{"compound": "an extra Pd atom in amorphous Ti42Si8N50", "system": "relaxed from the largest voids, mean over sites", "method": "RPBE on r²SCAN geometries", "remark": "not checked against measurements; a learned potential made the glass; an estimate, as the glass settled further at some sites; the glass settled further at some sites", "solution energy referenced to bulk Pd [eV]": 0.10}
{"compound": "amorphous In-Ga-Zn oxide (In:Ga:Zn = 5:1:3)", "system": "Zn atom (neighbours O at 1.88, 1.89 and 2.02 Å; nearest metal Zn at 2.97 Å; 2.39 Å from the defect) at an O vacancy (charge +2; the missing O was bonded to 2 In and 2 Zn; nearest metals Zn at 2.4 Å, In at 2.6 Å, Zn at 2.6 Å, In at 2.7 Å and In at 3.3 Å)", "method": "HSE06 on r²SCAN geometries", "remark": "such values missed their lab check; a learned potential made the glass; includes a lasting rearrangement of the glass", "⁶⁷Zn quadrupole coupling C_Q (eQV_zz/h) [MHz]": 49.9, "EFG asymmetry parameter η": 0.74}
{"compound": "ZnInGaO4", "space_group": "R3m", "system": "rhodium on the indium site (Rh_In), modeled as ordered, uncharged defects at 1E20/cm³", "method": "PBEsol (partly with r²SCAN force constants) + T-matrix and Boltzmann transport", "remark": "the same calculation in r2SCAN missed its lab check; the real, disordered material conducts heat much less well", "average mass-only phonon-defect scattering rate at 0.5 THz [ns⁻¹]": 0.00019, "average mass-only phonon-defect scattering rate at 1 THz [ns⁻¹]": 0.0030, "average mass-only phonon-defect scattering rate at 1.5 THz [ns⁻¹]": 0.017, "average mass-only phonon-defect scattering rate at 2 THz [ns⁻¹]": 0.053, "average mass-only phonon-defect scattering rate at 3 THz [ns⁻¹]": 4.6, "average mass-only phonon-defect scattering rate at 4 THz [ns⁻¹]": 1.4}
{"compound": "wurtzite AlN", "space_group": "P63mc", "system": "W on Al's site, charge 0, spin 3/2, about Cs symmetry, nucleus: W with 4 N at 2.00 to 2.18 Å, part of the defect and with the most spin", "method": "PBEsol on HSE06 geometries", "remark": "the ground state is unsure", "integrated spin magnetization in the atom's Voronoi volume [electrons]": 1.799}